Computed values

Formula; Symmetry; Case; Functional; Result
tetragonal FeCo6Pt; P4/mmm, #123; -0.75% equibiaxial strain in (110); PBEsol; net magnetization 1.59 μB/atom
Hf2Zr2Ti3N7; R3m; -0.75% biaxial strain in the (0001) plane; LDA; volume per atom 10.3 Å³/atom
cubic BaCaMgTeO6; F-43m, #216; -; HSE06@PBE; theoretical minimum direct band gap 4.161 eV
InAl2PAs2; I-4m2; at 2 GPa; PET-OMAD-S (machine-learned potential); volume per atom 23.0 Å³/atom
monoclinic TiMoN2; C2/m, #12; -0.8% equibiaxial strain in (100); PBEsol; "a 9.875 angstrom; cell length b 5.612 angstrom; c-axis lattice parameter 5.493 angstrom; ρ 7.499 g/cm³; mean nearest-neighbour distance 2.119 angstrom; minimum distance from N to its nearest neighbors 2.105 angstrom"
rhombohedral In4GaP3As2; R3m, #160; -; PET-OMat-S (machine-learned potential); E_f -0.23 eV per atom
monoclinic BeGa2O4; P21/m, #11; +2.4% equibiaxial strain in (001); PBE; "a 8.026 angstrom; cell length b 3.114 angstrom; c-axis lattice parameter 7.748 angstrom; ρ 4.233 g/cm³; mean nearest-neighbour distance 1.759 angstrom; minimum distance from Ga to its nearest neighbors 1.831 angstrom"
tetragonal PbRuO3; I4/mcm, #140; -; PBEsol; "electronic density of states near the Fermi level (within about 0.2 eV) 0.630 states/eV per atom; spin polarization near E_F -34.12 %; highest spin magnetic moment among all atomic sites 0.895 Bohr magnetons"